With transition-state theory on r2SCAN+rVV10, we obtain for the reaction O-[C3H9Si]* + MoCl5 → O-MoCl4* + [C3H9Si]Cl at a full inhibitor layer of (dimethylamino)trimethylsilane (bound by SiMe3(NMe2) + H* → SiC3H9* + C2H7N; 2.5 per nm²), less one molecule per cell, on alpha-cristobalite SiO2(101) with 4.9 surface hydroxyls per nm² present as single silanols (10 Pa gas pressure, 1.63 nm² cell) (remark: not checked against measurements; an unconfirmed saddle; with estimated vibrations) a log10 of the net rate per site in s⁻¹ at 250 °C, for this reaction in the absence of competing ones of -20.3, a log10 of the net rate per site in s⁻¹ at 400 °C, for this reaction in the absence of competing ones of -16.2 and a log10 of the net rate per site in s⁻¹ at 550 °C, for this reaction in the absence of competing ones of -13.6.